First-principles data

Calculations on CoAgPO₄ (P-1) with r²SCAN+U+rVV10 yield a maximum atomic magnetic moment μ_max of 2.61 μB, a saturation magnetization of 0.00 T and an energy of the lowest non-ferromagnetic order relative to the ferromagnetic state of -4 meV per magnetic atom. Calculations on the (111) facet of Lu₂BaS₄ (Pnma) with DFT (r2SCAN) yield a γ_surf of 0.85 J/m2. With DFT (r2SCAN), we obtain for Co₂HfSi₂ (I4/mmm) an incompressibility of 207 GPa. Calculations on MgHf2C (P63/mmc) with derived from VASP (r²SCAN) and from the RPA on formation and cohesion (on r²SCAN's orbitals) yield a RPA correction to the DFT formation energy of 0.056 eV atom⁻¹.